When NaTlHgS$_{2}$ (space group C2/m) is calculated with r2SCAN+rVV10, the average volume per atom is 26.4 Å3/atom.

We ran r2SCAN meta-GGA on Ag$_{5}$Au$_{12}$Ga$_{2}$ (space group C2/m) and found that its PDOS(E$_{F}$) of silver 4d orbitals per eV per atom of Ag is 0.037, its PDOS(E$_{F}$) of gold 5d orbitals per eV per atom of Au is 0.075, its PDOS(E$_{F}$) of gallium 4s orbitals per eV per atom of Ga is 0.096 and its PDOS(E$_{F}$) of gallium 4p orbitals per eV per atom of Ga is 0.33.